Calculated properties

Experiment gives SnS2 (CdI2 type (C6), P-3m1) at ambient pressure a smallest direct gap of 2.88 eV (direct transition, optical absorption). Within HSE06+D3(BJ), 4H-SnS2 [P63mc] (4 GPa) is found to have a calculated smallest direct gap of 2.248 eV and a 50th-percentile optical transition energy of 6.550 eV.
Within SOGGA11-X, RbAuS2O8 [P-1] is found to have a calculated smallest direct gap of 6.000 eV.